[RPBE on r2SCAN+rVV10 geometries] one Cr atom on free-standing graphene with a single C vacancy, at 2% biaxial tension (remark: the same calculation in r2SCAN+rVV10 missed its lab check): energy relative to an adatom on the pristine sheet at its deepest site = -6.14 eV, relative energy of the pass-through transition state (zero: adatom on pristine sheet) = -3.23 eV